crystal  symmetry  method  electron band mass [m_e]
NaLiHg<sub>2</sub>I<sub>6</sub>  Cm  DFT (PBEsol)  0.27